cubic Rb<sub>3</sub>TaTe<sub>4</sub> in I-43m was studied in DFT (r2SCAN), where its elastic constant C11 equals 26.48 GPa, its elastic constant C12 equals 4.36 GPa and its elastic constant C44 equals -2.67 GPa.